DFT (r2SCAN) gives Mg4SSeTe2 [P-42m] an electron band mass of 0.27 mₑ.
DFT (LDA) gives hexagonal LiO [P63/mmc] (-0.75% biaxial strain in the (0001) plane) an electron band mass of 0.92 mₑ.
PBE+D3(BJ) gives hexagonal ScB5N6 [P-62m] an electron band mass of 0.65 mₑ.
PBE+D3 gives Al3PAs2 [Imm2] (-1.5% uniaxial strain along [010]) an electron band mass of 0.32 mₑ.
DFT (r2SCAN) predicts that orthorhombic GeSiO4 [Cmmm] (+1% uniaxial deformation along [100]) has an electron band mass of 0.36 mₑ.
rSCAN predicts that rhombohedral Ge7Si3 [R3m] has an electron band mass of 0.23 mₑ.
DFT (r2SCAN) gives monoclinic GaAl3N4 [Pm] an electron band mass of 0.29 mₑ.
DFT (LDA) gives tetragonal rutile-type stannic oxide an electron band mass of 0.15 mₑ. Measurements on it find an electron mass of 0.3 m_e (density-of-states).
DFT (r2SCAN) predicts that cubic AlLaO3 (+2% uniaxial deformation along [110]) has an electron band mass of 0.55 mₑ.
DFT (PBEsol) gives monoclinic Sc2Ti2O7 [C2/m] (-0.75% uniaxial deformation along [100]) (remark: doubtful) an electron band mass of 2.89 mₑ.
AM05 gives orthorhombic Ag2PbGeTe4 [Ama2] (-2.4% (001) biaxial strain) an electron band mass of 0.38 mₑ.
DFT (r2SCAN) gives a two-dimensional (2D) nanosheet of gallium(II) selenide (GaSe) an electron band mass of 0.17 mₑ.
PBE+D3(BJ) gives monoclinic Mo4SSeTe6 [Pm] (-0.5% uniaxial deformation along [010]) (remark: doubtful) an electron band mass of 0.52 mₑ.
DFT (PBE) predicts that rhombohedral cadmium metastannate (CdSnO3) [R32] (under biaxial strain of +1.6% in the (11-20) plane, other dimensions fixed) has an electron band mass of 0.13 mₑ.
DFT (PBE) gives cubic Al4SbAs3 [P-43m] (+3% uniaxial deformation along [001]) an electron band mass of 0.12 mₑ.
LAK gives karrooite (magnesium dititanate) (remark: doubtful) an electron band mass of 2.01 mₑ.